First-principles data

| crystal | symmetry | theory | remark | magnetic moment per atom [μ_B/atom] |
|---|---|---|---|---|
| triclinic HgIn15O24 | P1 | DFT-r2SCAN | the magnetic order is undecided | 0.03 |
| hexagonal LaOsSiH2 | P63/mmc | DFT-PBEsol | - | 0.00 |
| tetragonal TaPO5 | P-4m2 | DFT-r2SCAN | - | 0.00 |
| Li2O | Fm-3m | HSEsol | - | 0.00 |
| cubic Ti3VIr2O | Fd-3m | DFT-r2SCAN | - | 0.00 |
| Li2SrCa3Mg4Al2N8 | C2/m | DFT-r2SCAN | - | 0.00 |
| rhombohedral Y3CoSi3I | R3m | DFT-r2SCAN | - | 0.00 |
| Ca2ZnO3 | Cmc21 | DFT-r2SCAN | - | 0.00 |
| triclinic Ba12Lu22AgScO48 | P1 | DFT-r2SCAN | - | 0.00 |
| trigonal Co4Al5Si | P3m1 | DFT-r2SCAN | the magnetic order is undecided | 0.11 |
| K9Ti5ON9 | Ima2 | r²SCANh | - | 0.00 |
| Cs2Ba3Au18 | R-3m | r²SCAN+rVV10 | - | 0.00 |